Computed values

| Formula | Symmetry | Case | Method | Remark | Result |
|---|---|---|---|---|---|
| AlB2N2P | I-4m2 | (100) surface, 8.9 Å film | DFT (LDA) | doubtful: it includes the strain energy of another functional's geometry | γ_surf 1.63 J m⁻² |
| tetragonal SrZnBiSb | I4/mmm | (100) facet, 11.2 Å film | HISS+SOC | - | theoretical bandgap energy 0.00 eV |
| tetragonal MnCoAl | P4/nmm | - | DFT (PBEsol) | - | transverse acoustic velocity v_T in polycrystalline form 4.202 km/s; Θ_D (elastic) 620.0 K |
| trigonal Mg2SeI2 | P-3m1 | ultrathin sheet, 2 layers | SCAN+rVV10 | - | conduction band minimum below the vacuum level 3.33 eV |
| cubic perovskite BaMoO3 | - | - | DFT (LDA) | - | DOS near E_F (about ±0.4 eV) 0.381 states/eV per atom |
| monoclinic OsRuP4 | P2/m | - | PBEsol+DMFT | - | largest lasting magnetic moment of any d shell in the paramagnetic regime 0.000 Bohr magnetons; largest equal-time local magnetic moment of any d shell 1.402 Bohr magnetons |
| Ca2SnTe3 | P-3m1 | (11-20) surface, 11.1 Å film | DFT (PBEsol) | - | valence band maximum below the vacuum level 4.06 eV |
| tetragonal Y5PtSe4 | I4/mmm | - | PET-OMat-S (machine-learned potential) | - | ΔH_f -1.66 eV atom⁻¹ |
| monoclinic Na2ZnPH | P21/m | (100) facet, 6.0 Å film | HISS | - | conduction band minimum below the vacuum level 1.02 eV |
| trigonal CdTiTeO6 | P312 | (11-20) facet, 5.2 Å film | DFT (r2SCAN) | - | conduction band minimum below the vacuum level 5.42 eV |
| TaW6 | I4/mmm | (001) surface, 11.1 Å film | DFT (r2SCAN) | - | vacuum work function 4.08 eV |
| orthorhombic Mg2Pd3Cu3 | Pmmm | Li dopant on a Cu site (next to 4 Cu, 4 Mg and 4 Pd), 1 in 12 | DFT (r2SCAN) | - | energy of substitution -0.18 eV |
| orthorhombic lithium zinc germanate (Li2ZnGeO4) | Pmn21 | (110) facet, 8.2 Å film | DFT (LDA) | - | theoretical E_g^dir 3.086 eV |
| monoclinic MgZr2 | C2/m | (10-11) facet, 8.2 Å film | DFT (r2SCAN) | - | DOS near E_F (about ±0.2 eV) 1.179 states/eV per atom |
| tetragonal Mg3Sn5O8 | P4mm | Ga dopant on a Sn site (site 1 of 4), 1 in 10 | DFT (LDA) | - | net spin magnetic moment per cell 0.925 Bohr magnetons; largest atomic spin magnetic moment 0.188 Bohr magnetons |
| MgSc4Al5 | P4/mmm | - | hybrid DFT (HSE06) | - | theoretical bandgap energy 0.00 eV |
| rhombohedral Co2Pt2Ni3 | R3m | (11-20) facet, 6.5 Å film | DFT (r2SCAN) | - | average nearest-neighbor distance ⟨d_NN⟩ 2.402 angstrom; film thickness (nucleus to nucleus) 5.358 angstrom; shortest nearest-neighbor distance 2.279 angstrom |
| LaY2In | I-4m2 | (100) surface, 4.8 Å film | vdW-DF-cx | doubtful: it includes the strain energy of another functional's geometry | γ_surf 1.12 J m⁻² |
| rhombohedral Sc4AgZnGa2 | R-3m | neutral Sc on the Ga site, 32-atom cell, from the pure elements | hybrid DFT (HSE06) | doubtful: it includes the strain energy of another functional's geometry | defect formation enthalpy ΔH_f 2.53 eV |
| monoclinic Fe2Ni5 | C2/c | (001) facet, 12.7 Å film | r2SCAN+rVV10 | - | vacuum work function 4.41 eV |
| CoAgAl2 | I-4m2 | - | PET-OMat-S (machine-learned potential) | - | softest optical mode frequency at q = 0 (negative if unstable) 141.3 1/cm |
| orthorhombic In2Al3As4Sb | Imm2 | - | B1WC | - | theoretical bandgap energy 1.45 eV |
| monoclinic YAlGe2O7 | C2 | neutral interstitial Ge, 33-atom cell | hybrid DFT (HSE06) | - | theoretical widest gap in the density of states around E_F 3.280 eV; theoretical ε(lowest unoccupied) − ε(highest occupied) 3.280 eV |
| tetragonal TiNi6Ge | P4/mmm | Co dopant on a Ni site (next to 8 Ni and 4 Ti), 1 in 24 | DFT (PBEsol) | - | DOS near E_F (about ±0.4 eV) 0.683 states/eV per atom |